Calculated properties

Calculations on a Zn atom (bonded to 4 O; 2.44 Å from the defect) at interstitial H (charge -1; as a hydroxyl; nearest metals Ga at 2.3 Å, Zn at 2.4 Å, Zn at 2.6 Å, Zn at 2.7 Å and Zn at 3.0 Å) in amorphous Ga-Zn mixed oxide with a molar Ga-to-Zn ratio of 1:2 with DFT (r2SCAN) (remark: such values missed their lab check; a learned potential made the glass; metals trap two of the electrons, and in HSE06 such forms are almost never as stable as charge +1; includes a lasting rearrangement of the glass) yield a ⁶⁷Zn quadrupolar coupling constant C_Q of -23.6 MHz and an EFG asymmetry parameter η of 0.53. Calculations on a Cl atom (bonded to Si, and to Zr of the surface; one of 2 alike) of intact adsorbed SiCl4 on hydroxylated (1̄11) face of monoclinic-phase ZrO₂ bearing 4.5 bridging OH groups per square nanometer (adsorbate coverage of 0.75 per nm²) with PBEsol ΔSCF on r2SCAN+rVV10 geometries (remark: not checked against measurements; partly dissociated, with a bond stretched by over 18%; a bond of the surface opens) yield a Cl 2p3/2 core-level shift (CLS) from the line of Cl bound to Si in gas-phase SiCl₄ of -3.39 eV. Calculations on F diffusion along the Σ3 (110) twist grain boundary in bcc Mo with RPBE (remark: the same calculation in r2SCAN missed its lab check) yield a Q along [11̄2] (formation + migration) of 0.70 eV, a Q along [11̄1̄] (formation + migration) of 0.79 eV, an activation energy in the easiest direction minus the bulk value of -0.01 eV and an activation energy in the easiest direction minus the bulk value, plus the segregation energy of -0.70 eV. With DFT (r2SCAN), we obtain for disilicon dinitride oxide (Si₂N₂O) [Cmc2₁] (sinoite structure, c < b < a convention, loaded in tension along [001], lateral stresses free to relax) a lateral strain ε_lat parallel to [100] at 1% axial extension of -0.1 %, a lateral strain ε_lat parallel to [100] at 2.5% axial extension of -0.4 %, a lateral strain ε_lat parallel to [100] at 5% axial extension of -0.8 %, a lateral strain ε_lat parallel to [100] at 7.5% axial extension of -1.3 %, a lateral strain ε_lat parallel to [100] at 10% axial extension of -1.9 % and a lateral strain ε_lat parallel to [100] at 12.5% axial extension of -2.5 %. Calculations on the reaction Si-O + H2 → Si-H + H-O of one molecule with one Si-O bond in normal-density SiO₂ continuous random network generated by bond switching (reacted state of a reactive Si–O bond of 1.64 Å, one chosen for a low product, attacked Si bound to 4 O, leaving O bound to 2 Si, angle 143° to the bond) with r2SCAN+rVV10 (remark: the glass is a bond-switching model) yield a separation between the Si under attack and the departing O of 3.34 Å, a Si(attacked)–H(attacking, from the molecule) distance of 1.47 Å, an interatomic distance between the reacting molecule's attacking H and the migrating H of 1.92 Å and a r(leaving O···transferred H) of 0.96 Å. With r2SCAN+rVV10, we obtain for a single Ru atom adsorbed on the Ir(111) surface at 1/4 ML O coverage (remark: a lower site may have been missed; the added element's arrangement is assumed) a nearest-neighbour distance to O at the saddle point for the most facile hop of 1.78 Å, a height above the topmost atom of the clean surface at the saddle point of the lowest-barrier hop of 0.76 Å, a Bader charge at the saddle point of the lowest-barrier hop of 1.11 e and a size of the adatom's Hirshfeld spin moment at the activated state of the easiest hop of 0.00 μB. Calculations on an O atom (bonded to 1 Ga and 2 Zn; 2.88 Å from the defect) at an O vacancy holding two H (charge 0; as two H on metals; the missing O was bonded to 4 Zn; nearest metals Zn at 1.6 Å, Zn at 2.1 Å, Zn at 2.1 Å, Zn at 2.7 Å and Zn at 3.5 Å) in amorphous Ga-Zn mixed oxide with a molar Ga-to-Zn ratio of 1:5 with DFT (r2SCAN) (remark: not checked against measurements; a learned potential made the glass; includes a lasting rearrangement of the glass; with the core hole its sign may differ) yield an O 1s binding energy shift in the initial-state approximation, relative to the O mean in the pristine film of -0.16 eV and an initial-state ΔBE(O 1s) vs. the same atom without the defect of 0.22 eV. With HSE06 on r2SCAN+rVV10 geometries, we obtain for Eu-doped antipolar orthorhombic Pbca HfO₂ with 12.5% Eu on the cation sites and 3.12% charge-compensating O vacancies on the O sites (zero stress, one Hf₂₈Eu₄O₆₂ special quasirandom structure (SQS)) (remark: not checked against measurements) an energy above the polar orthorhombic phase (Pca2_1) of -0.1 meV per formula unit. Calculations on a Zn atom (bonded to 4 O; to 5 O without the defect; 3.29 Å from the defect) at an O vacancy (charge +2; the missing O was bonded to 1 In and 3 Zn; nearest metals Zn at 1.9 Å, Zn at 2.1 Å, In at 2.5 Å, Zn at 2.6 Å and Zn at 3.1 Å) in amorphous indium gallium zinc oxide with an atomic ratio of In:Ga:Zn = 2:1:3 with LAK on r2SCAN geometries (remark: such values missed their lab check; a learned potential made the glass) yield a ⁶⁷Zn quadrupolar coupling constant C_Q of -25.3 MHz. Calculations on the reaction O(surface) + Cl2(g) → 2 Cl(surface) + 1/2 O2(g) on Cl-substituted SrO-terminated tetragonal SrTiO₃(001), initially bare, with 5.0 O per nm² each swapped for 2 Cl (surface area of 1.21 nm² per cell) with r2SCAN+rVV10 (remark: not checked against measurements; a rebuilt layer, which a real surface needn't reach) yield an integral reaction energy at this coverage, averaged from zero coverage of -1.96 eV. Calculations on a Ti-for-Si substitution neighboring a Cl-for-C substitution in 4H-carborundum (4H polytype, charge +2, spin 1/2, on the quasi-cubic site of C and the quasi-cubic site of Si, about Cs symmetry, nucleus: Cl with 3 Si at 2.28 to 2.31 Å and 1 Ti at 2.42 Å, part of the defect, 2.42 Å from the atom with the most spin) with PBEsol on HSE06 geometries yield a ³⁵Cl quadrupole coupling constant of 5.97 MHz and a N↑ − N↓ in the atom's Voronoi cell of 0.040 electrons. Calculations on an ordered monolayer of the carboxylic acid C11H5F17O2 (R-COOH → RCOO* + H*, R = 1H,1H,2H,2H-perfluorodecyl, H* on a surface anion) on clean rutile GeO₂(110) (2.8 molecules per square nanometre, with 1 in the computational cell) with BEEF-vdW on rev-vdW-DF2 geometries (remark: this kind of calculation missed its lab check; sensitive to the slab's thickness; such changes were mostly too negative) yield a work function shift ΔΦ on coating (vacuum-level step, excluding band bending) of -1.13 eV. With r2SCAN ΔSCF on HSE06 geometries, we obtain for an N atom (bonded to 1 Ge at 1.92 Å and 3 Ga at 1.96 to 2.02 Å; bonded to the added Ge; 1.5 Å into the GaN from the interface at the Ga face (0001) of GaN) at a Ga dangling bond (backed by three N) with Ge in place of the Ga (charge +1; spin moment 1 μB; 0.9 Å into the GaN from the interface at the Ga face (0001) of GaN) in a stack of Al2SiO5 on GaN(0001) (remark: atoms' shifts narrowly missed their lab check; one small model of the interface; the mean of any spin-split line) a N 1s binding energy minus its average over interior sites of the GaN without the defect of 1.01 eV. With DFT (r2SCAN), we obtain for F-43m AlP containing 3.8×10²⁰ cm⁻³ of Si_Al defects (1.56% of Al sites) (periodic dopants in charge state q = 0, undoped lattice parameters from r2SCAN, w/o SOC) (remark: the same calculation in HSE06 missed its lab check) an electron optical mass (pristine host, rigid-band model, same carrier concentration) of 0.387 m0 and an unscreened plasmon energy of the undoped host at matched electron density in the rigid-band approximation (RBA) of 1.16 eV. With DD-PBE0 on HSE06 geometries, we obtain for the vacancy neighboring Ge at a substitutional site in cubic diamond (carbon) (charge 0, spin 1, about D3d symmetry, nucleus: C with 3 C at 1.51 to 1.53 Å and 1 Ge at 2.02 Å, with the most spin, mean of 6 alike) an isotropic ¹³C hyperfine coupling constant of 42.9 MHz, an axial component b of the carbon-13 hyperfine tensor (A∥ = a + 2b) of 13.6 MHz and a N↑ − N↓ in the atom's Voronoi cell of 0.233 electrons. Calculations on the transition state of the gas-phase protolysis WCl2I3 + HI → WClI4 + HCl (doublet path) with ωB97X-D3(BJ) yield a breaking W–Cl bond length of 2.50 Å, a Mayer bond index of the breaking W···Cl bond of 0.68, a breaking H–I bond length of 1.79 Å, a Mayer bond index of the breaking H···I bond of 0.60, a length of the forming W–I bond of 2.88 Å and a Mayer bond order (MBO) of the W–I bond being formed of 0.59. With RPBE//rev-vdW-DF2, we obtain for IrF6 adsorbed on Al/Ir-terminated IrAl(110) precovered with 6.8 CH3 per nm² (1.02 nm² cell) (remark: the same calculation in rev-vdW-DF2 missed its lab check on clean surfaces; an adsorbed state may be short-lived) an adsorption energy ΔE_ads (exothermic negative) of -1.53 eV. Calculations on interstitial Co neighboring Zn at a substitutional site in c-elemental silicon (charge -1, spin 1, about C3v symmetry, nucleus: Co with 1 Zn at 2.40 Å and 9 Si at 2.48 to 2.78 Å, part of the defect and with the most spin) with hybrid DFT (HSE06) (remark: transition-metal guests' couplings missed their lab check; the orbital term is left out, and may be large) yield a ⁵⁹Co Fermi contact coupling constant of -129 MHz and a ⁵⁹Co dipolar hyperfine term A_dip (A∥ = A_iso + 2A_dip) of 11.9 MHz. With PBE0-D3(BJ)/SMD//B3LYP-D4, we obtain for B–O bond cleavage in B(OH)₂-OSi(OH)₃ (a borosilicate glass cluster model) by OH⁻ in aqueous solution (1 explicit waters beyond the reactants, c(etchant) = 1 mol/L, associative) (remark: this method missed its lab check; with so few waters the separated reactants lie too high, so the etchant seems too reactive) a relative Gibbs energy of the pre-reactive complex (25 °C, separated reactants as zero) of -47.9 kJ mol⁻¹, a ΔG_TS1 vs. isolated reactants (B–O bond making plus 2 H transfers, T = 25 °C) of -12.6 kJ mol⁻¹, a ΔGIM relative to the sum of the isolated reactants (adduct intermediate, T = 25 °C) of -51.4 kJ mol⁻¹, a ΔG of TS2 vs. separated reactants (B–O cleavage, 25 °C) of 0.2 kJ mol⁻¹ and a G_rel of the product complex (25 °C, reference: infinitely separated reactants) of -48.9 kJ mol⁻¹. Calculations on interstitial H neighboring a C-for-O substitution in α-aluminum(III) oxide (N↑ − N↓ equivalent to 1 μB at q = -2 and 0 μB at q = -3) with HISS (remark: one charge is never the lowest (negative U); the pair isn't bound at some charges; the carrier changes its orbital on the way; from an extrapolated curve; such barriers missed their lab check, and real ones can be far lower) yield an Eb,p (classical, CC diagram, q = -3 before capture) of 1.13 eV. With DFT (r2SCAN), we obtain for Ge diffusion along the (11-21)[1-100] symmetric tilt grain boundary in hcp Ru (remark: this method missed its lab check) an energy of substitutional Ge above the most favourable Ge configuration there of 0.00 eV and a relative stability of the Ge_Ru–V_Ru pair (energy above the most stable Ge state there) of 1.59 eV. With binary-encounter-Bethe (BEB) theory on G0W0 levels//ωB97X-D3(BJ), we obtain for gaseous MnH(CO)3 (name: tricarbonylhydridomanganese) (remark: not checked against measurements; a ground state's spin is unsure) a peak electron-impact total ionization cross section (TICS) of 13.8 Å² and an electron energy at the peak of the ionisation cross section of 94 eV. Calculations on a C atom (in C2H6N; bonded to 3 H and N; one of 2 alike) of the adsorbed product of the step Ti(NMe2)4 → Ti(NMe2)3* + NMe2* on clean Ta(110) (adsorbate coverage of 0.81 per nm²) with r2SCAN+rVV10 (remark: the product may have lower forms) yield a bond length d(C-H) of 1.10 Å, a bond length d(C-N) of 1.48 Å and a height z (z = 0 at the top heavy atom of the adsorbate-free surface) of 2.8 Å. With ωB97M-V/SMD//B3LYP-D4, we obtain for the aqueous cleavage of the Si-O bond of SiF3-OSn(OH)3 (a cluster model of a silicate of Sn) by H3PO4 (3 further explicit waters, etchant at 1 mol/L, associative path) (remark: this method missed its lab check; includes the metal's uptake of water; the metal may hold too few waters; forms with a further bridge, which can be much lower, were left out) a Gibbs free energy change for forming the third intermediate (adduct) from the isolated reactants at 25 °C of -45.7 kJ mol⁻¹, a free energy of the adduct INT4 relative to the isolated reactants at 25 °C of -40.7 kJ mol⁻¹, a G(TS5, Si–O cleavage) − G(separated reactants) at 25 °C of -17.3 kJ mol⁻¹ and a G_rel of the product complex (25 °C, reference: infinitely separated reactants) of -38.5 kJ mol⁻¹. With rev-vdW-DF2, we obtain for the elementary step TiI₄(ads) + Al(ads) → TiI₃(ads) + AlI(ads) on Al-terminated Al₃Ti(110) at a precoverage of 17.1 Al nm⁻² (in-plane cell area 1.4 nm²) (remark: this method missed its lab check on clean surfaces' barriers; the surface itself rearranges; only an estimate, as no saddle converged) a ΔETS relative to the clean surface (gas-phase reference for both) of 0.64 eV. Calculations on a Ga atom (with a share of the trapped electrons; neighbours O at 1.91, 1.91 and 1.92 Å; nearest metal Zn at 2.48 Å; 1.78 Å from the defect) at an O vacancy holding one H (charge -1; as H on metal; the missing O was bonded to 2 Ga and 2 Zn; nearest metals Zn at 1.6 Å, Ga at 1.8 Å, Ga at 2.1 Å, Zn at 2.2 Å and Ga at 3.2 Å) in amorphous Ga-Zn mixed oxide with a molar Ga-to-Zn ratio of 5:1 with HSE06 on r2SCAN geometries (remark: such values missed their lab check; a learned potential made the glass; metals trap two of the electrons) yield a ⁷¹Ga NMR quadrupolar coupling parameter C_Q of -25.0 MHz and an EFG asymmetry parameter η of 0.80. With RPBE//r2SCAN+rVV10, we obtain for the reaction Sb2(g) → Sb2* (adsorption of a growth species) on bare GaAs(001)c(4×4)α slab (A = 1.28 nm² per surface cell) (remark: not checked against measurements) an adsorption energy Ead (more negative means stronger binding) of -1.06 eV. Calculations on a Nb-for-Ti substitution in titanium disilicide (TiSi₂) [Cmcm] (chemical-potential range limited by precipitation of the pure elements or by vacancies forming spontaneously, without other compounds as competing phases) with PBEsol on r2SCAN geometries (remark: not checked against measurements) yield a heat of solution of bulk niobium at the Ti-rich limit of 0.43 eV and a heat of solution of bulk niobium at the Si-rich limit of -1.58 eV. With DFT (r2SCAN), we obtain for an O atom (bonded to 1 Ga and 3 Zn; 3.84 Å from the defect) at interstitial H (charge +1; as a hydroxyl; nearest metals Ga at 2.3 Å, Zn at 2.4 Å, Zn at 2.5 Å, Ga at 2.7 Å and Ga at 2.8 Å) in amorphous Ga-Zn oxide (Ga:Zn = 1:1) (remark: such values missed their lab check; a learned potential made the glass) a NQCC C_Q for ¹⁷O of 3.68 MHz and an EFG asymmetry parameter η of 0.30. Calculations on an In atom (bonded to 6 O; 3.15 Å from the defect) at interstitial H (charge +1; as a hydroxyl; nearest metals Zn at 2.2 Å, Zn at 2.5 Å, In at 2.6 Å, In at 2.6 Å and In at 2.8 Å) in amorphous In-Zn mixed oxide with a molar In-to-Zn ratio of 1:2 with DFT (r2SCAN) (remark: such values missed their lab check, which had only other elements; a learned potential made the glass) yield a C_Q (e²qQ/h) of ¹¹⁵In of 128 MHz and an EFG asymmetry parameter η of 0.45. Calculations on a substrate-free cubic CeO₂ film (Fm-3m fluorite phase, (100) orientation, 6 cation layers) (bare slab subjected to a biaxial strain of -2%) with r2SCAN on r2SCAN+rVV10 geometries (remark: not checked against measurements) yield a surface energy (mean of both faces, relative to the equally strained crystal) of 1.67 J m⁻², an energy relative to the bulk cubic (fluorite, Fm-3m) phase without strain of 542.6 meV per cation, an energy of the equally strained crystal that it was cut from relative to the bulk cubic (fluorite, Fm-3m) phase without strain of 51.9 meV per cation and a magnitude of the vacuum potential step across the slab of 0.00 eV. Calculations on K diffusion via vacancies in trinickel silicide (Ni₃Si) [Pm3̄m] (replacing nickel, with a nickel-site vacancy as its partner) with RPBE on r2SCAN geometries (remark: not checked against measurements; activation energies built on it missed their lab check) yield an activation energy for migration in three dimensions of 2.04 eV and a highest saddle-point energy for solute jumps, relative to the most stable solute–vacancy pair of 2.04 eV.